Computed values

| compound | space group | system | method | root-mean-square displacement of Ge along one axis at 298 K by r2SCAN [Å] |
|---|---|---|---|---|
| hexagonal germanium(IV) sulfide (GeS2) | P63mc | element: Ge | r²SCAN+rVV10, harmonic | 0.102 |